{"compound": "monoclinic Nb1 O4 Y1", "space_group": "P2/c, no. 13", "system": "(001) face, d_slab = 7.9 Å", "method": "PBE0@PBE", "ionisation energy [eV]": 8.78}
{"compound": "trigonal As1 Ga2 P1", "space_group": "P3m1, no. 156", "system": "(11-20) face, d_slab = 7.8 Å", "method": "LDA+SOC", "ionisation energy [eV]": 5.49}